{"formula": "a-InGaZnO (In:Ga:Zn = 5:1:3)", "case": "96 O atoms, non-defective cell, melt-quench realization 4", "xc": "LAK on r²SCAN geometries", "remark": "such values missed their lab check; a learned potential made the glass", "average magnitude of the ¹⁷O quadrupole coupling constant C_Q over all O atoms [MHz]": 2.88, "magnitude of the ¹⁷O quadrupole coupling constant C_Q averaged over the 28 atoms with 3 metal nearest neighbors [MHz]": 4.48, "magnitude of the ¹⁷O quadrupole coupling constant C_Q averaged over the 68 atoms with 4 metal nearest neighbors [MHz]": 2.22}
{"formula": "reaction SnH(OH)2(g) → SnH(OH)(g) + OH(g)", "xc": "B2GP-PLYP-D3(BJ)//ωB97X-D3(BJ)", "remark": "not checked against measurements", "dissociation energy at 0 K [eV]": 2.33}
{"formula": "gas-phase dissociation Sn(NEtMe)2⁺ → Sn(NEtMe)⁺ + NEtMe", "xc": "ωB97M-V//ωB97X-D3(BJ)", "remark": "not checked against measurements", "reaction energy for dissociation at 0 K [eV]": 1.64}
{"formula": "bare 4H-SiC(11-20)", "case": "surface Si atom (bonded to 3 C; 0.3 Å below the surface's top heavy atom; one of 8 alike)", "xc": "PBEsol ΔSCF on r²SCAN+rVV10 geometries", "Si 2p3/2 binding energy (referenced to the vacuum level, calibrated to one measured line) [eV]": 105.33, "E_B(Si 2p3/2) − E_B(substrate Si 2p3/2) [eV]": -0.23}
{"formula": "amorphous SiO2 surface bearing 4.1 OH groups per nm²", "case": "reaction O-H* + Mo(PhEt)2 → O-Mo(PhEt)(PhEt·H)* (Mo(PhEt)2 = bis(ethylbenzene)molybdenum), 1.45 nm² supercell", "xc": "optB88-vdW//r²SCAN+rVV10", "remark": "not checked against measurements; one patch of a glass that a learned potential made; the slab has a lower form", "reaction energy to the adsorbed products relative to the separated reactants (annealed surface) [eV]": -1.49}
{"formula": "O2(ads) on Ru(10-15)", "xc": "optB88-vdW//rev-vdW-DF2", "remark": "the same calculation in rev-vdW-DF2 missed its lab check on binding energies; some starts fell apart, so it may be short-lived", "Gibbs free energy change on adsorption (harmonic) at 200 °C and 10 Pa [eV]": -1.68, "Gibbs free energy change on adsorption (harmonic) at 300 °C and 10 Pa [eV]": -1.44, "Gibbs free energy change on adsorption (harmonic) at 400 °C and 10 Pa [eV]": -1.20}
{"formula": "CpH adsorbed on Si-terminated HfSi(210) (axes b < c < a)", "xc": "rev-vdW-DF2", "remark": "this method missed its lab check on binding energies", "Gibbs free energy change on adsorption (harmonic) at 200 °C and 10 Pa [eV]": 0.18, "Gibbs free energy change on adsorption (harmonic) at 300 °C and 10 Pa [eV]": 0.45, "Gibbs free energy change on adsorption (harmonic) at 400 °C and 10 Pa [eV]": 0.73}
{"formula": "S at the coincidence interface of Rh(111) with N-terminated TiN(111)", "case": "substituting on the most open Rh site, one solute atom per 1.00 nm², matched at 16:13 surface cells, rotated by 13.9°, TiN strained by -0.4% and -0.4%", "xc": "r²SCAN", "remark": "not checked against measurements; an idealized interface, with no sites tried inside the TiN", "segregation energy ΔE_seg from a bulk Rh substitutional site (negative if bound) [eV]": -0.13}
{"formula": "Sb-doped InGaZnO4 (R3m, 11.1% of Zn sites substituted, 1.4×10²¹ cm⁻³)", "case": "layered Ga/Zn ordering, periodically repeated neutral impurities, r2SCAN lattice of the pure host crystal, spin-orbit coupling not included", "xc": "r²SCAN", "remark": "not checked against measurements", "calculated mean energy of the Sb s level in the gap (above the valence band edge) [eV]": 1.38, "calculated bottom of the Sb s level in the gap (above the valence band edge) [eV]": 1.20, "calculated top of the Sb s level in the gap (above the valence band edge) [eV]": 1.44, "filling of the Sb s level in the gap [%]": 100, "share on Sb of the Sb s level in the gap [%]": 29}
{"formula": "reaction of H2O2 with Hf(OH)3–OHf(OH)3 (model compound for HfO2) in water that cleaves the Hf–O linkage but not the reagent's O–O bond", "case": "3 additional explicit water molecules, 1 M etchant, alternative to the lowest pathway found, incoming group binds to the metal first", "xc": "r²SCAN-D4/SMD//B3LYP-D4", "remark": "this method missed its lab check; the metal has fewer neighbors than in many solids, so may react far more easily than its film; the metal may hold too few waters; ωB97M-V's barriers on metals are below measured ones; forms with a further bridge, which can be much lower, were left out", "Gibbs free energy barrier at 25 °C (largest rise from the reactants or any preceding minimum) [kJ/mol]": 66.1}
{"formula": "aminated monoclinic HfO2(001) with 3.8 × 10¹⁴ cm⁻² bridging NH2 and 3.8 × 10¹⁴ cm⁻² bridging OH", "case": "surface Hf atom (bonded to 6 O; 1.7 Å below the adsorbate-free surface's top heavy atom) beside reacted SiMe3Cl (split into C3H9Si (on N) and Cl (on Hf)), adsorption density 0.95 nm⁻²", "xc": "HSE06 ΔSCF on r²SCAN+rVV10 geometries", "remark": "its lab check passed, but had no case like this; the surface is metastable, as it has a lower form; its calibration, in a metal, may not carry over; other products may be lower; less sure for a transition metal in a compound", "Hf 4f7/2 core ionization energy (relative to the vacuum level of the surface with no adsorbate, calibrated using one experimental peak) [eV]": 20.84}
{"formula": "aqueous half-reaction [Ce(NH3)(H2O)8]⁴⁺ + e⁻ ⇌ [Ce(NH3)(H2O)8]³⁺", "xc": "ωB97M-V/SMD//B3LYP-D4 with no outer waters and a literature proton hydration energy", "remark": "this method missed its lab check; the method's mean absolute error on like measurements is 0.49 V", "standard electrode potential vs SHE [V]": 2.76}
{"formula": "gaseous P(OEt)2", "case": "name: diethoxophosphorus", "xc": "CCSD(T)//ωB97X-D3(BJ)", "remark": "not checked against measurements", "IE_v [eV]": 7.33, "AIE [eV]": 6.21, "EA_vert [eV]": 0.29, "adiabatic electron affinity [eV]": 0.62, "E(neutral) − E(anion) at the anion's equilibrium geometry [eV]": 0.89}
{"formula": "an adlayer of Me-amd on Rh(111)", "case": "1.01 nm² cell, Me-amd: N,N'-dimethylacetamidinate", "xc": "rev-vdW-DF2", "remark": "the surface itself rearranges; at best metastable in rev-vdW-DF2; a forced packing, past saturation", "work function for an areal density of 5.0 adsorbates per nm² [eV]": 2.87, "q_Bader per adsorbate (average, 5.0 nm⁻²) [e]": -0.37}
{"formula": "a Ga vacancy with added 2 H near the interface of amorphous Al2O3 on amorphous InGa3Zn2O8", "case": "2.2 Å into the amorphous InGa3Zn2O8 from interface 1", "xc": "HSE06", "remark": "one site in one model", "total spin moment in charge state 0 [μB]": 1, "max. Hirshfeld spin per atom (O, q = 0) [μB]": 0.89}
{"formula": "gas-phase ion-pair formation e⁻ + InMe2(NMe3) → InMe(NMe3)⁺ + CH3⁻ + e⁻", "xc": "PBE0-D3(BJ)//ωB97X-D3(BJ)", "remark": "not checked against measurements", "0 K thermochemical threshold energy [eV]": 7.65}
{"formula": "alpha-germanium monotelluride", "case": "palladium in an interstitial position, growth conditions chosen to minimise the dopant's formation energy, Pd chemical potential -0.95 eV referenced to the element", "xc": "r²SCAN+rVV10 with HSE06 band edges", "remark": "a lower state may be missing; not checked against measurements", "E_form at the VBM (q = +2) [eV]": 1.77, "E_form at the VBM (q = 0) [eV]": 1.31, "midgap formation energy [eV]": 1.31}
{"formula": "Ti(NMe2)4 adsorbed on bare NiSi(010), in the setting Pnma, whose b is the shortest axis", "case": "not dissociated, surface concentration 0.44E14 cm-2", "xc": "r²SCAN+rVV10", "remark": "not checked against measurements; the thin slab distorts; the surface is metastable, as it has a lower form", "ΔE_ads (negative means binding) [eV]": -2.94}
{"formula": "a-SiN:H ([H] = 20 at.%, cell composition Si44N62H26)", "case": "reaction Si-N + NH3 → Si-NH2 + H-N of one molecule with one Si-N bond, one typical bond, r = 1.75 Å, θ(Si–N–Si) = 116°/125° to it, nearest neighbors of attacked Si: 4 N, of leaving N: 3 Si", "xc": "transition-state theory on r²SCAN+rVV10", "remark": "not checked against measurements; the glass is a bond-switching model; may be several orders of magnitude too high; the attacked bond doesn't fully break; no tunnelling or back reaction", "log10 of the reaction rate constant k in s⁻¹ at 25 °C, starting from the molecular precursor state beside the bond": -38.4, "reaction rate per bond at 25 °C in equilibrium with a gas reservoir at 1 bar (log10 of the value in s⁻¹)": -43.7}
{"formula": "amorphous oxide of Ga and Zn in the atomic ratio 1:5", "case": "H atom (neighbours Zn at 1.56 Å (which has 3 O), Zn at 1.74 Å (3 O); nearest O at 2.72 and 2.85 Å) at an O vacancy holding one H (charge -1; as H on metal; the missing O was bonded to 4 Zn; nearest metals Zn at 1.7 Å, Zn at 2.1 Å, Zn at 2.2 Å, Zn at 2.7 Å and Ga at 3.1 Å)", "xc": "r²SCAN", "remark": "such values missed their lab check, which had only other elements; a learned potential made the glass; it may ionize in a larger cell; metals trap two of the electrons, and in HSE06 such forms are almost never as stable as charge +1", "²H quadrupolar coupling constant (C_Q) [MHz]": 0.071, "EFG asymmetry parameter η": 0.40}
{"formula": "a-InGaZnO (In:Ga:Zn = 1:4:1)", "case": "O atom (neighbours Ga at 1.81 Å (which has 3 O), Ga at 1.88 Å (4 O), In at 2.19 Å (5 O); 2.78 Å from the defect) at an O vacancy (charge +1; the missing O was bonded to 3 Ga; nearest metals Ga at 1.7 Å, Ga at 2.1 Å, Ga at 2.4 Å, Ga at 3.4 Å and In at 3.6 Å)", "xc": "HSE06 on r²SCAN geometries", "remark": "a learned potential made the glass; this form is never the stable one in HSE06", "l = 0 component of the spin population in the atom's PAW augmentation sphere [electrons]": 0.005, "p spin population ρ_p inside the atom's PAW sphere [electrons]": 0.063}
{"formula": "ZrB2", "sg": "P6/mmm", "case": "Al on Zr's site, rich limits set by the pure elements or spontaneous vacancies, ignoring other compounds", "xc": "RPBE on r²SCAN geometries", "remark": "not checked against measurements; may not be converged with the cell's size", "solution energy of Al under Zr-rich conditions, relative to bulk Al [eV]": 3.42, "solution energy of Al under B-rich conditions, relative to bulk Al [eV]": 0.43}
{"formula": "gaseous CaMe⁻", "case": "singlet, anion of: methylcalcium", "xc": "ωB97X-D3(BJ)", "Ca–C distance [Å]": 2.421}
{"formula": "an NbOI2-type monolayer of NbOI2", "case": "at +2% biaxial strain, relaxed from a polar start", "xc": "HSE06 on r²SCAN+rVV10 geometries", "remark": "not checked against measurements", "calculated electronic band gap [eV]": 1.92}